| formula | symmetry | case | theory | remark | result |
|---|---|---|---|---|---|
| vanadium molybdenum fluoride (VMoF₆) | R3̄ | - | HISS | doubtful | hole mass (harmonic mean over directions) 7.412 m_e |
| ordered Cd₀.₅Zn₀.₅S₀.₇₅Se₀.₂₅ | P3m1 | - | HSE12 | - | calculated smallest direct gap 2.169 eV |
| NS₂O | P1̄ | P = 4 GPa | r2SCAN+D3(BJ) | - | lowest optical phonon at the zone centre (negative if imaginary) 40.41 cm⁻¹ |
| Ca-Rh-Zn compound Ca₂Rh₂Zn | Immm | - | GGA-PBEsol | - | formation energy -0.41 eV/atom |
| barium indate (Ba₂In₂O₅) | Ima2 | - | vdW-DF2 | doubtful: it includes the strain energy of another functional's geometry | formation energy -2.28 eV/atom |
| Ni-Cu compound NiCu₄ | I4/m | at the lattice parameters of TiCu₄ | LDA | - | density of states within about 0.2 eV of the Fermi level 0.469 states/eV per atom |
| Mg-Zr-Cu-Ag compound MgZrCuAg | F4̄3m | - | GGA-PBEsol | - | volume 17.2 Å³/atom |
| InGaAl₄P₂As₄ | Cm | ε_biax = +3% in the (100) plane | GGA-PBEsol | - | lowest optical phonon at the zone centre (negative if imaginary) 67.38 cm⁻¹ |
| ordered AgTe₀.₅S₀.₅ | Cmc2₁ | - | mBEEF | - | density of states within about 0.2 eV of the Fermi level 0.072 states/eV per atom |
| ordered Sc₀.₅In₀.₅N | R3m | (0001)-plane biaxial strain: -1.5%, cell clamped out of plane | DD-RSH-CAM | - | calculated band gap 2.45 eV |
| Hg-Y-Au-Ga compound HgYAuGa | F4̄3m | at the lattice parameters of MgYAuGa | PET-OMat-S (machine-learned potential) | - | lowest optical phonon at the zone centre (negative if imaginary) 83.15 cm⁻¹ |
| InGe₂Te₃ | P3̄m1 | at the lattice parameters of InSn₂Te₃ | GGA-PBEsol | - | density of states within about 0.2 eV of the Fermi level 0.448 states/eV per atom; Drude plasma energy (mean over directions) 3.901 eV; Drude plasma energy (in the basal plane) 3.780 eV; Drude plasma energy (along c) 4.131 eV; resistivity times mean free path, ρλ (mean over directions) 20.95 10⁻¹⁶ Ω m²; resistivity times mean free path, ρλ (in the basal plane) 22.18 10⁻¹⁶ Ω m² |
| CuAgB₂O₄ | C2 | - | HSE06+BSE | - | binding energy of the lowest direct exciton 1.050 eV; energy of the lowest bright exciton 2.495 eV |
| Ti-Ta-In compound Ti₃TaIn₂ | P4/mmm | - | PET-MAD-S 1.6 (machine-learned potential) | without LO-TO splitting | highest zone-center phonon frequency 227 cm-1 |
| ordered Mg₀.₂Cd₀.₈S₀.₄Se₀.₆ | R3m | at the lattice parameters of MgZn₄S₂Se₃ | r²SCAN | - | mean distance to the nearest neighbour 2.416 Å; mean distance from the Cd site to its 4 nearest neighbours 2.455 Å |
| SnGe₈C₃ | Pmm2 | - | GFN1-xTB (tight binding) | - | density of states within about 0.4 eV of the Fermi level 0.225 states/eV per atom |